Calculated properties

Compound  Space group  Case  Functional  Remark  Result
CH₃/Rh(211)  -  lateral cell area: 1.07 nm²  rev-vdW-DF2  at best metastable in rev-vdW-DF2  ΔE_ads per adsorbate (mean, 11.2 nm^-2, negative = exothermic) -1.70 eV
the reaction CH2C* → CHC* + H* on Mo(111)  -  -  rev-vdW-DF2  -  C-H bond length in the transition state (breaking bond) 1.48 angstrom; absolute value of the transition-state imaginary frequency, frozen slab 818 cm⁻¹; net adsorbate charge at the transition state from Bader analysis -1.54 e; zero-point vibrational energy correction to the forward reaction barrier -0.17 eV
cleavage of iodine from surface-bound SiBrI, with SiBr and I both staying adsorbed, on tetragonal MoSi₂(112) terminated by silicon  -  -  optB88-vdW//rev-vdW-DF2  not checked against measurements; the surface itself rearranges  reaction energy with each species adsorbed separately -0.22 eV
a bilayer of WSSe (S-W-Se from the bottom) on WSe2 in AbA BcB stacking  -  sites lettered from the bottom, anions in capitals, strained to a common lattice  rev-vdW-DF2  not checked against measurements; sensitive to the choice of valence shells  interlayer separation measured between the facing planes of atoms 3.070 angstrom
rutile SnO₂  -  substitutional Mg impurity at the Sn site (MgSn), charge 0, spin 1, about C2v symmetry, nucleus: Sn with 6 O at 2.01 to 2.08 Å, 4.68 Å from the atom with the most spin, mean of 2 alike  r2SCAN on HSE06 geometries  the isotropic part lacks core polarization  isotropic component of the tin-119 hyperfine tensor 13.4 MHz; anisotropic ¹¹⁹Sn hyperfine coupling constant b (A∥ = a + 2b) 0.19 MHz
Sb-substituted polar orthorhombic ZrO₂ with Sb on 6.25% of cation sites and 1.56% of the O sites vacant to compensate it  -  stress-free, one SQS (Zr₃₀Sb₂O₆₃), homogeneous switching, polar layers become spacers and spacers become polar  DFT-PBEsol  not checked against measurements  polarization switching barrier 45.8 meV per formula unit; reaction energy of polarization switching, E_final − E_initial, without dopant rearrangement 22.8 meV per formula unit; P_s = ΔP/2 along the c axis 46.8 μC/cm2
reaction of adsorbed Mo(NH₂)I₂ with adsorbed H to produce adsorbed Mo(NH₂)I and HI on the Mo/N-terminated (001) surface of β-Mo₂N  -  -  harmonic transition-state theory on r2SCAN+rVV10//rev-vdW-DF2  the same calculation in rev-vdW-DF2 missed its lab check on barriers; the program warned about an electronic state; the barrier may be far too high, as the path may not begin at the reactant's lowest pose; probably too high; only an estimate, as no saddle converged  lg(k_f/s⁻¹) at 200 °C, site-normalised, unit coverages -11.9; lg(k_f/s⁻¹) at 300 °C, site-normalised, unit coverages -7.3; lg(k_f/s⁻¹) at 400 °C, site-normalised, unit coverages -4.1; log₁₀(k_−1/s⁻¹), reverse step, per site with θ = 1 for each reacting adsorbate, T = 300 °C 10.5
CH2CCH2 adsorbed on N-terminated ε-TaN(10-11)  -  -  detailed balance with unit sticking on rev-vdW-DF2  this method missed its lab check on binding energies  log10 k_des(200 °C) in s⁻¹ -18.1; log10 k_des(300 °C) in s⁻¹ -11.8; log10 k_des(400 °C) in s⁻¹ -7.4
adsorbed WF₆ on a bare monoclinic HfO₂ (001) surface  -  coverage 0.95 per nm², reacted: split into WOF5 (with O from the surface, on Hf) and F (on Hf), 1 W-F bond opened  r2SCAN+rVV10  not checked against measurements; the surface is metastable, as it has a lower form; other products may be lower  energy change on reactive adsorption of the gas-phase molecule (negative if exothermic) -4.08 eV
second intermediate in the aqueous cleavage of the Si-O bond of Si(OH)2(O⁻)-OSiH3 (a cluster model of SiO2 in an alkali) by HF with H3O⁺  -  3 further explicit waters, etchant at 1 mol/L, its parts already together, associative path; at this point: adduct  ωB97M-V/SMD//B3LYP-D4  -  Si-O Wiberg bond order (bond to the leaving group) 0.39; intrinsic atomic orbital partial charge on the central silicon atom 1.93 e; IAO partial charge of the leaving oxygen atom -0.87 e; bond order (Wiberg) of the new Si–F linkage 0.52
monoclinic InGaZnO₄  #10  W–vacancy defect pair (WIn–VIn), Ga and Zn ordered in rows, charge +1, spin 1/2, on the In site with 6 O at a mean 2.19 Å and the In site with 6 O at a mean 2.19 Å, about C1 symmetry, nucleus: In with 6 O at 2.12 to 2.25 Å, 2.22 Å from the atom with the most spin  PBEsol on HSE06 geometries  -  ¹¹⁵In nuclear quadrupole coupling constant 148 MHz; spin-up minus spin-down electron count in the atom's Voronoi cell -0.004 electrons
CH₃C(CH)NC(ads) → CH₃CCH(ads) + CN(ads) on mixed-terminated (Co/Si) CoSi(100)  -  -  RPBE//rev-vdW-DF2  not checked against measurements  reaction energy with each species adsorbed separately 0.35 eV
5-layer stack of WSe2 in AbA BcB CbC BcB CbC stacking  -  sites labeled bottom to top, uppercase for anions and lowercase for cations  rev-vdW-DF2  not checked against measurements  lattice constant (fixed at the monolayer value) 3.299 angstrom; interlayer binding energy per interface 22.95 meV/Å²; potential step ΔV (upper minus lower vacuum) -53.3 mV; 2D polarization P_z (+z upward, normal to the layers) -0.472 pC/m
amorphous In-Ga-Zn oxide (In:Ga:Zn = 2:2:1)  -  O atom (bonded to 2 In and 1 Ga; 3.40 Å from the defect) at interstitial H (charge -1; as H on metal; nearest metals In at 1.8 Å, In at 2.1 Å, Ga at 3.3 Å, Zn at 3.4 Å and In at 3.6 Å)  HSE06 on r2SCAN geometries  such values missed their lab check; a learned potential made the glass; usually not the lowest form at this charge  oxygen-17 quadrupolar coupling C_Q 5.88 MHz
clean C54-TiSi₂(001)  -  C atom (in C3H9Si; bonded to 3 H and Si, and to Ti of the surface) of reacted SiMe3Cl (split into C3H9Si (on Si and Ti) and Cl (on Ti)), 0.64 nm⁻² coverage  r2SCAN ΔSCF on r2SCAN+rVV10 geometries  not checked against measurements; the thin slab distorts; the surface is metastable, as it has a lower form; other products may be lower  C 1s XPS chemical shift vs. C bonded to 3 H and Si in TMCS vapor with the work function of the adsorbate-free surface added -1.80 eV; initial-state part of the C 1s shift (relative to C bonded to 3 H and Si in gaseous SiMe3Cl, after adding the adsorbate-free surface's work function) 0.66 eV; final-state (screening) part of the C 1s shift (relative to C bonded to 3 H and Si in gaseous SiMe3Cl, after adding the adsorbate-free surface's work function) -2.46 eV
4H-SiC(0001̄) slab with the remaining surface sites capped by H atoms  -  reaction H(g) + SiH2Cl* → SiH2* + HCl(g) (abstraction by a radical) at a surface C atom, H on an adjacent C atom, 0.98 nm² surface cell  HSE06-D3(BJ)//r2SCAN+rVV10 with a ωB97M-V cluster correction  not checked against measurements  energy change on reactant adsorption (adsorbed minus separated) -0.01 eV; reaction energy after byproduct desorption, relative to the separated reactants 0.36 eV; reaction energy from isolated reactants to adsorbed products (before desorption) 0.20 eV; desorption energy E_des of the gaseous product 0.16 eV
one Ga atom on free-standing monolayer 1T-HfS2 with two S vacancies, one in each face and as close as they can be  -  -  r2SCAN+rVV10  this method missed its lab check  E_ads at the most favorable site, referenced to the isolated atom, positive for binding 2.38 eV; most favorable site energy measured from bulk gallium 0.65 eV; lowest-energy-site energy with respect to an adatom on the pristine monolayer -0.17 eV
hexagonal GaN  -  interstitial F (Fᵢ), charge 0, spin 1/2, about Cs symmetry, nucleus: Ga with 4 N at 1.95 Å, 1.95 Å from the atom with the most spin, mean of 2 alike  PBEsol on HSE06 geometries  this charge is never the stable one  C_Q(⁶⁹Ga) 16.5 MHz; spin-up minus spin-down electron count in the atom's Voronoi cell -0.004 electrons
amorphous mixed oxide of indium, gallium and zinc in the atomic proportions 2:3:1  -  O atom (bonded to 3 In and 1 Ga; 3.12 Å from the defect) at interstitial H (charge +1; as a hydroxyl; nearest metals In at 2.7 Å, In at 2.8 Å, In at 2.9 Å, In at 2.9 Å and In at 3.0 Å)  HSE06 on r2SCAN geometries  such values missed their lab check; a learned potential made the glass  oxygen-17 quadrupolar coupling C_Q 2.60 MHz
sinoite (Si₂N₂O)  -  interstitial H (Hᵢ), energetically preferred configuration in each charge state  DFT-r2SCAN  not checked against measurements  lowest principal value of the defect elastic dipole, q = +1, Fermi energy at the valence-band maximum (expansion positive) -4.9 eV; middle eigenvalue of the elastic dipole tensor, charge state +1, E_F at the valence band maximum (positive for lattice expansion) -3.3 eV; largest principal elastic dipole component, q = +1, Fermi level referenced to and set at the VBM (positive sign for lattice dilation) -2.2 eV
HfO₂/SiO₂ on a (110)-oriented silicon substrate  -  O atom (bonded to 3 Hf at 2.08 to 2.21 Å; 0.8 Å into the amorphous HfO2 from the SiO2/HfO2 interface nearest the channel's lower face) in a stack  DFT-HSE06  one small model of the interface  ground-state intrinsic atomic orbital charge q_IAO of O -0.82 e
amorphous Si3N4 with 4.3 NH2 and 4.3 NH per nm²  -  reaction NH2* + PhCOOH → C7H5O2* + NH3 (PhCOOH = benzoic acid), 1.16 nm² cell, gas at 10 Pa  transition-state theory on ωB97M-V//r2SCAN+rVV10  r2SCAN+rVV10 missed its lab check on sticking probabilities; its edge-sharing tetrahedra may be unusually reactive; one patch of a glass that a learned potential made; the slab has a lower form  Arrhenius activation energy of the reaction from the adsorbed state at 250 °C 0.88 eV; log10 k_fwd (k_fwd in s⁻¹, adsorbed reactant) at 250 °C 4.3; log10 of the reverse rate constant in s⁻¹ at 250 °C 4.1; log10 of the reaction probability at 250 °C -3.5
amorphous mixed oxide of indium, gallium and zinc in the atomic proportions 1:3:6  -  O atom (bonded to 1 In and 2 Ga; to 1 In, 2 Ga and 1 Zn without the defect; 2.93 Å from the defect) at an O vacancy holding one H (charge -1; as H on metal; the missing O was bonded to 1 Ga and 3 Zn; nearest metals Zn at 1.4 Å, Zn at 1.4 Å, Zn at 1.6 Å, Zn at 3.4 Å and Zn at 3.4 Å)  HSE06 on r2SCAN geometries  such values missed their lab check; a learned potential made the glass; metals trap two of the electrons, and in HSE06 such forms are almost never as stable as charge +1  oxygen-17 quadrupolar coupling C_Q 4.01 MHz
α-cristobalite SiO2(101) with 4.9 single silanols per nm²  -  C atom (in C6H16NSi; bonded to 2 H, N and C; one of 2 alike) of the adsorbed product of the step O-H* + SiMe3(NEt2) → O-SiMe2(NEt2)* + CH4, coverage 0.61 per nm²  PBEsol ΔSCF on r2SCAN+rVV10 geometries  not checked against measurements; the product may have lower forms  core-level C 1s binding-energy shift (relative to C bonded to 2 H, N and C in gaseous SiMe3(NEt2)) -0.03 eV